Computed values

We ran MPB, on r2SCAN with the gap of HSE06 on Ti3GeO8 [C222] and found that its shortest anomalous-dispersion wavelength λ_min of a waveguide is 652 nm.